crystal & symmetry & case & theory & remark & result \\
\hline
Bi₂PdF₁₂ & P1̄ & - & vdW-DF-cx & doubtful: it includes the strain energy of another functional's geometry & ΔHf -1.90 eV per atom \\
Ga₆PAs₅ & C2 & +3% [100] uniaxial strain, lateral dimensions fixed & GGA-PBEsol & - & direction-averaged hole mass mh (harmonic mean) 0.080 m₀; energy relative to the unstrained structure 7.725 meV atom⁻¹; uniaxial stress (tension positive) 3.627 GPa \\
C4H7BrClNS2 & Cc & - & r²SCAN & doubtful & electron band mass 6.41 m₀ \\
Ca2SnTe3 & P-3m1 & - & r²SCAN & - & average volume per atom 32.8 A^3/atom \\
MgHg2ZnTe4 & P-4m2 & on the lattice of CdHg2ZnTe4 & HSE & - & theoretical band gap 1.08 eV \\
Ni₂CoRuSi₈ & R3̄m & at 3 GPa & r²SCAN & - & D(E) averaged from about 0.4 eV below to about 0.4 eV above EF 0.240 states/eV per atom \\
Fe3Pt2Ni & C2/m & at 9 GPa & AM05 & - & net spin moment 1.58 Bohr magnetons per atom \\
orthorhombic dicalcium stannide & - & - & PBEsol+D3(BJ) & doubtful: it includes the strain energy of another functional's geometry & ΔHf -0.73 eV per atom \\
AlGeTe₃ & P2₁/m & - & r²SCAN & - & theoretical band gap 0.00 eV \\
carbon dioxide (CO₂) & Pa3̄ & - & rVV10 & - & electron band mass 0.71 m₀ \\
PtHfO₄ & I4₁md & - & GGA-PBEsol & doubtful & static dielectric constant ε0 17.9 \\
Cd₃PbSe₂S₂ & P1 & Cm atomic arrangement with 54% mixed pairs & rev-vdW-DF2 & doubtful: it includes the strain energy of another functional's geometry & total energy with respect to the Cm configuration with 64% unlike-atom pairs 17.36 meV atom⁻¹ \\
Be₃Cd₂O₅ & I4̄m2 & - & MS0 & doubtful & direction-averaged hole mass mh (harmonic mean) 0.866 m₀ \\
Co₅Ni₂Pt₂Ru & P4mm & - & PET-OMat-S (machine-learned potential) & - & lowest zone-centre optic mode frequency (negative when imaginary) 66.70 cm-1 \\
AlGa₃TeSe₃ & P3m1 & - & HSE06+D3 & - & theoretical band gap 1.46 eV \\
C₈H₈O₂Se₂ & P1̄ & - & r2SCANh & - & theoretical band gap 1.73 eV \\